Calculated properties

Task: estimate the DFT-r2SCAN result for chalcopyrite silver aluminium diselenide [I$\bar{4}$2d].
Answer: K$_0$ 59 GPa

Task: estimate the DFT-r2SCAN result for Tb4Mg3Co2 [P2/m].
Answer: K$_0$ 47 GPa

Q: What does DFT-r2SCAN give for ZrTi2H4 [I41/a]?
A: The K$_0$ is 140 GPa.

Task: estimate the DFT-r2SCAN result for La1 Mn1 Rh1 Si2 [I$\bar{4}$m2].
Answer: K$_0$ 118 GPa

Q: What does DFT-r2SCAN give for Eu2Pd3AuGe4 [P-4m2]?
A: The K$_0$ is 94 GPa.

Q: What does DFT-r2SCAN give for FeCd [P6/mmm]?
A: The K$_0$ is 82 GPa.

Q: What does DFT-r2SCAN give for Ge1 S4 Sr2 [P2$_1$/m]?
A: The K$_0$ is 36 GPa.

Task: estimate the DFT-r2SCAN result for O4 V1 Zn2 [P4$_1$22].
Answer: K$_0$ 180 GPa